DFT results

Calculations on AlAs4Ga5P2 [C2/m] with SevenNet-l3i5 (machine-learned potential) (remark: doubtful: the cell and its end members may not have kept one structure) yield a mixing energy relative to Al3PAs2 and Ga3PAs2 in the Immm structure of -6.173 meV/atom.